Simulation summary

When ScTa4Fe5 (space group P4/mmm, tetragonal) is calculated with rev-vdW-DF2, the density of states within about 0.2 eV of the Fermi level is 0.750 states/eV per atom, the spin polarisation near the Fermi level is 67.05 % and the largest spin moment on one atom is 1.085 μB. We ran HSE06 hybrid DFT on Zn4SeTe3 (space group P-43m, cubic) and found that its computed widest gap near the Fermi level is 2.025 eV and its computed gap between filled and empty levels is 2.025 eV. We ran rev-vdW-DF2 on a neutral vacant silicon site (VSi) (next to 2 Hf, 9 Si and 3 Ti) in Hf2TiNbSi8 (space group C222, orthorhombic) (36-atom supercell, referenced to the pure elements) (remark: doubtful: it includes the strain energy of another functional's geometry) and found that its defect formation energy is 2.12 eV. We ran PBEsol+DMFT on NiTeO4 (space group P-1, triclinic) and found that its largest lasting moment of a d shell in the paramagnet is 1.858 μB and its largest instantaneous moment of a d shell is 1.900 μB. When a (101)-oriented ScHf4Rh5 surface (space group P4/mmm, tetragonal) (film thickness 9.5 Å) is calculated with r2SCAN meta-GGA, the density of states within about 0.2 eV of the Fermi level is 0.751 states/eV per atom. We ran MACE-MPA-0 (machine-learned potential) on Mg3PtGa3Ge2 (space group P-62m, hexagonal) and found that its energy of formation is -0.36 eV/atom. We ran DFT (PBEsol) on Ga4Al2AsSb5 (space group C2, monoclinic) and found that its hole mass (harmonic mean over directions) is 0.078 m_e, its shear modulus (Hill average) is 31.99 GPa, its Young's modulus (Hill average) is 80.38 GPa, its Poisson's ratio (Hill average) is 0.256 and its Vickers hardness (empirical estimate) is 4.830 GPa. When As14Au2Te19 (space group P1, triclinic) (intermediate pair) is calculated with r2SCAN+rVV10, the shortest distance between the two Au atoms is 4.251 Å. When a neutral vacant yttrium site (VY) in YCuSi (space group P63/mmc, hexagonal) (calculated in a cell of 24 atoms) is calculated with r2SCAN meta-GGA, the density of states within about 0.4 eV of the Fermi level is 0.438 states/eV per atom. When a 2D sheet of ScSeCl is calculated with r2SCAN+D3(BJ)-ATM, the ionization energy is 6.37 eV. We ran DFT (PBEsol) on a (100)-oriented Pt7AlGe2 surface (space group I4/mmm, tetragonal) (film thickness 6.0 Å) and found that its computed band gap is 0.00 eV. When a 2D sheet of indium(II) sulfide (space group R-3m, rhombohedral) (2 ML) is calculated with rVV10, the electron affinity is 5.20 eV. When a (010)-oriented TiMo3 surface (space group Immm, orthorhombic) (film thickness 4.4 Å) is calculated with BEEF-vdW (remark: doubtful: it includes the strain energy of another functional's geometry), the surface energy is 2.68 J/m2. When a neutral vacant niobium site (VNb) in NbCoAl5 (space group P4/mmm, tetragonal) (28-atom supercell, referenced to the pure elements) is calculated with DFT-LDA (remark: doubtful: it includes the strain energy of another functional's geometry), the defect formation energy is 0.63 eV. When Pb8S5SeTe2 (space group P2/m, monoclinic) is calculated with HISS, the computed widest gap near the Fermi level is 0.767 eV and the computed gap between filled and empty levels is 0.767 eV. We ran WC on a neutral vacant barium site (VBa) in Ba2Lu2O5 (space group Ima2, orthorhombic) (36-atom supercell, referenced to the pure elements) (remark: doubtful: it includes the strain energy of another functional's geometry) and found that its defect formation energy is 7.85 eV. We ran SOGGA on a (101)-oriented Y4Ag surface (space group I4/mmm, tetragonal) (film thickness 3.5 Å) and found that its computed band gap is 0.00 eV. When a (100)-oriented RhCo2Pt surface (space group I-4m2, tetragonal) (film thickness 7.4 Å) is calculated with DFT (PBEsol), the computed band gap is 0.00 eV. When tellurium substituting for iodine (TeI) (6-fold site) in AgHgSI (space group Pmma, orthorhombic) (site fraction 1/8) is calculated with mBJ, the net spin moment of the cell is 1 μB and the largest spin moment on one atom is 0.334 μB. We ran r2SCAN meta-GGA on Ag2CdSnTeS2Se (space group Cm) (remark: doubtful: the gap is so narrow that the bands may be inverted) and found that its mean electron mass is 0.07 m_e. We ran r2SCAN+D3(BJ) on Nb2WS5Se (space group Cm, monoclinic) and found that its volume is 19.3 Å³/atom. When NbW2Mo4 (space group Fmmm, orthorhombic) is calculated with HSE06 hybrid DFT, the computed band gap is 0.00 eV. When tin substituting for germanium (SnGe) in germanium(II) fluoride (space group P212121, orthorhombic) (12.5% Sn doping) is calculated with rVV10, the computed widest gap near the Fermi level is 3.994 eV and the computed gap between filled and empty levels is 3.994 eV. When a (100)-oriented HoAgTe2 surface (space group P-421m, tetragonal) (film thickness 3.5 Å) is calculated with MACE-MPA-0 (machine-learned potential), the surface energy is 0.50 J/m2.